Simulation summary

Crystal & Space group & Functional & E$_{onset}$ (direct absorption, α = 1/μm) [eV] & Calculated absorption onset relative to the band gap [eV] & E$_{onset}$ (direct absorption, α = 10/μm) [eV] & Direct contribution to the absorption coefficient at 589 nm [per μm] & Maximum theoretical PV efficiency for a 0.5-micrometer-thick absorber (direct absorption only) [%] \\
\hline
CsCeS$_2$ & P6$_3$/mmc & r²SCAN+rVV10 shifted to the HSE06 gap & 2.91 & 0.05 & 5.33 & 0.00 & 4.9 \\